Simulation summary

Task: estimate the PBE+D3(BJ) result for a free-standing 2D crystal of ordered In$_{0.25}$Ga$_{0.75}$Se in Cm, #8 (2 monolayers).
Answer: electron effective mass 0.14 electron masses

Task: estimate the DFT-PBEsol result for ScGaP$_2$O$_8$ in P$\bar{4}$, #81.
Answer: electron effective mass 0.71 electron masses

Q: What does DFT-PBEsol give for K4AgAuSb2 in C2/m?
A: The electron effective mass is 0.32 electron masses.

Q: What does DFT-PBEsol give for Al$_3$In$_2$GaP$_3$As$_3$ in Cm, #8?
A: The electron effective mass is 0.10 electron masses.

Task: estimate the rev-vdW-DF2 result for Bi$_2$Se$_2$IBr in Pmn2$_1$, #31.
Answer: electron effective mass 0.29 electron masses

Task: estimate the PBE+rVV10L result for Sn$_3$SSe$_5$ in R3, #146.
Answer: electron effective mass 0.27 electron masses

Q: What does DFT-PBEsol give for LiAg3H4F8 in R-3m?
A: The electron effective mass is 0.60 electron masses.

Task: estimate the DFT-r2SCAN result for WSSe in P-3m1.
Answer: electron effective mass 0.49 electron masses

Task: estimate the DFT-PBEsol result for BaCaW2O8 in I-4 (remark: doubtful).
Answer: electron effective mass 2.01 electron masses

Task: estimate the DFT (LDA) result for Ga$_3$Al$_2$AsSb$_4$ in Imm2, #44 (remark: doubtful: the gap is so narrow that the bands may be inverted).
Answer: electron effective mass 0.02 electron masses

Q: What does PBE+D3(BJ) give for a sheet of Cd2SbPS6 in Cm (2 layers)?
A: The electron effective mass is 0.21 electron masses.

Task: estimate the DFT (LDA) result for MgHgSe2 in P-4m2.
Answer: electron effective mass 0.06 electron masses